Computed values

At the r²SCAN level, a Ga atom (bonded to 4 O; 3.18 Å from the defect) at interstitial H (charge -1; as H on metal; nearest metals Ga at 1.6 Å, Zn at 3.1 Å, Zn at 3.2 Å, Ga at 3.2 Å and Zn at 3.3 Å) in amorphous InGaZnO4 with a low mass density of 5.24 g cm⁻³ (remark: such values missed their lab check; a learned potential made the glass; usually not the lowest form at this charge; the sign means little, as η is near 1) shows a quadrupole coupling C_Q of ⁷¹Ga of 19.8 MHz and a field-gradient asymmetry η of 0.97.
According to r²SCAN, a Ga atom (bonded to 5 O; 3.74 Å from the defect) at interstitial H (charge -1; as a hydroxyl; nearest metals Ga at 2.6 Å, Ga at 2.6 Å, Ga at 2.7 Å, Ga at 2.8 Å and Ga at 2.8 Å) in amorphous oxide of In and Ga in the atomic ratio 1:5 (remark: such values missed their lab check; a learned potential made the glass; metals trap two of the electrons, and in HSE06 such forms are almost never as stable as charge +1; includes a lasting rearrangement of the glass) has a quadrupole coupling C_Q of ⁷¹Ga of -25.3 MHz and a field-gradient asymmetry η of 0.82.
At the HSE06 on r²SCAN geometries level, a Ga atom (bonded to 4 O; 3.50 Å from the defect) at an O vacancy holding two H (charge +2; as one H on metal and a hydroxyl; the missing O was bonded to 2 In and 1 Ga; nearest metals Ga at 1.9 Å, In at 2.3 Å, In at 2.3 Å, Ga at 3.6 Å and In at 3.7 Å) in amorphous In-Ga oxide (In:Ga = 1:1) (remark: such values missed their lab check; a learned potential made the glass) shows a quadrupole coupling C_Q of ⁷¹Ga of -20.0 MHz.
According to LAK on r²SCAN geometries, a Ga atom (bonded to 4 O and 1 H; to 4 O without the defect; 1.65 Å from the defect) at interstitial H (charge -1; as H on metal; nearest metals Ga at 1.6 Å, Ga at 1.7 Å, Ga at 2.5 Å, Ga at 2.6 Å and Ga at 3.2 Å) in amorphous Ga2O3 (remark: such values missed their lab check; a learned potential made the glass; usually not the lowest form at this charge) has a quadrupole coupling C_Q of ⁷¹Ga of -16.4 MHz.
According to LAK on r²SCAN geometries, a Ga atom (with a share of the trapped electrons; neighbours O at 1.87, 1.90 and 1.91 Å; nearest metal Zn at 2.51 Å; 3.59 Å from the defect) at an O vacancy holding one H (charge -1; as H on metal; the missing O was bonded to 2 In, 1 Ga and 1 Zn; nearest metals In at 2.0 Å, In at 2.2 Å, Ga at 2.2 Å, Zn at 2.3 Å and Ga at 3.5 Å) in amorphous In-Ga-Zn oxide (In:Ga:Zn = 1:3:2) (remark: such values missed their lab check; a learned potential made the glass; metals trap two of the electrons, and in HSE06 such forms are almost never as stable as charge +1) has a quadrupole coupling C_Q of ⁷¹Ga of 13.9 MHz and a field-gradient asymmetry η of 0.73.
According to LAK on r²SCAN geometries, a Ga atom (bonded to 4 O; 3.88 Å from the defect) at interstitial H (charge -1; as a hydroxyl; nearest metals Zn at 2.5 Å, Ga at 2.5 Å, Ga at 2.6 Å, Ga at 2.8 Å and Ga at 3.2 Å) in amorphous In-Ga-Zn oxide (In:Ga:Zn = 2:3:1) (remark: such values missed their lab check; a learned potential made the glass; metals trap two of the electrons, and in HSE06 such forms are almost never as stable as charge +1) has a quadrupole coupling C_Q of ⁷¹Ga of -17.7 MHz.
At the HSE06 on r²SCAN geometries level, a Ga atom (with a share of the trapped electrons; neighbours O at 1.90, 1.93 and 2.14 Å; nearest metal Ga at 2.55 Å; 1.46 Å from the defect) at an O vacancy (charge 0; the missing O was bonded to 2 Ga and 1 Zn; nearest metals Ga at 1.5 Å, Ga at 1.8 Å, Ga at 3.2 Å, Zn at 3.3 Å and Zn at 3.4 Å) in amorphous 1:1:2 indium-gallium-zinc oxide (remark: such values missed their lab check; a learned potential made the glass; includes a lasting rearrangement of the glass; the sign means little, as η is near 1) shows a quadrupole coupling C_Q of ⁷¹Ga of -22.9 MHz and a field-gradient asymmetry η of 1.
According to LAK on r²SCAN geometries, a Ga atom (neighbours O at 1.81, 1.82 and 1.91 Å; H at 1.57 Å; nearest metal Ga at 2.85 Å; 1.57 Å from the defect) at an O vacancy holding two H (charge 0; as two H on metals; the missing O was bonded to 1 In, 1 Ga and 2 Zn; nearest metals In at 1.9 Å, Ga at 2.0 Å, Zn at 2.1 Å, Zn at 2.2 Å and Zn at 3.6 Å) in amorphous 2:1:1 indium-gallium-zinc oxide (remark: such values missed their lab check; a learned potential made the glass; the sign means little, as η is near 1) has a quadrupole coupling C_Q of ⁷¹Ga of 21.2 MHz and a field-gradient asymmetry η of 0.90.